Simulation summary

compound, space group, system, theory, calculated band gap [eV]
Mn4Pd5, "I4/mmm, tetragonal", at the lattice parameters of Mn4Co5, GGA-PBEsol, 0.0